DFT results

- one Mn atom on free-standing pristine monolayer 1T-HfSe2, at the transition state for passing through: r2SCAN+rVV10 distance from the sheet's mid-plane 0.00 Å, net atomic charge of Mn from Bader analysis 0.61 e, Hirshfeld spin population of Mn, N↑ − N↓ 3.56 μB, M_tot 3 μB, shortest Mn-Se distance 2.43 Å, shortest Mn-Hf distance 2.59 Å
- one Sb atom on free-standing graphene with a single C vacancy, where it lands: r2SCAN+rVV10 (remark: this method missed its lab check) distance from the sheet's mid-plane 1.60 Å
- single zinc adatom on suspended monolayer TiS2 (1T polytype) without defects, where the atom settles on the sheet: r2SCAN+rVV10 (remark: this method missed its lab check) distance from the sheet's mid-plane 2.29 Å
- one Re atom on free-standing monolayer h-BN with a single B vacancy whose 3 rim atoms are replaced by O, where the atom settles on the sheet: r2SCAN+rVV10 (remark: this method missed its lab check) distance from the sheet's mid-plane 2.63 Å